First-principles data

* AlTlH4 (I4/mcm): PBEsol softest optical mode frequency at q = 0 (negative if unstable) -653.9 1/cm
* Pb2HfZrO6 (R3m), at 6 GPa: rev-vdW-DF2 calculated Eg^dir 2.960 eV
* Sn8STe7 (Pmmm), (100) in-plane biaxial strain of -1%: PBEsol maximum distance from Sn to its first-shell neighbors 3.252 angstrom, ε⊥ (normal to the (100) plane) 0.708 %
* RuPd2Ni3Si3 (Amm2): WC density of states N(E) averaged over approximately EF ± 0.2 eV 0.470 states/eV per atom
* MgSiN2 (R3m), (0001) in-plane biaxial strain of -3%: PBE me* 0.41 m_0
* ZrSiO4 (I-4m2): PBE (remark: doubtful) hole effective mass mh* harmonically averaged over directions 5.186 m_0
* D022 Al3Ta: PBEsol+SOC density of states N(E) averaged over approximately EF ± 0.2 eV 0.153 states/eV per atom, mean Fermi velocity ⟨vF⟩ 3.302 10⁵ m/s
* V2O2ClBr, sheet, under an in-plane biaxial strain of +2.4%: PBEsol density of states at the Fermi level 0.785 states/eV per atom, DOS spin polarization near EF 100 %, maximum atom-resolved spin moment 1.538 μ_B
* Ti2SrCaO6 (Amm2), (001) in-plane biaxial strain of -1%: PBE hole effective mass mh* harmonically averaged over directions 1.258 m_0
* ScGaGeSiO7 (P1), -2% biaxial strain in the (001) plane: HSE06 calculated band-gap energy 5.9 eV
* TaSi4C3Ge2 (P3m1): vdW-DF-cx density of states N(E) averaged over approximately EF ± 0.2 eV 0.370 states/eV per atom
* NiCuPtCo (P4mm): EAM (force field) (remark: without LO-TO splitting) highest phonon wavenumber at q = 0 (without LO–TO splitting) 282 1/cm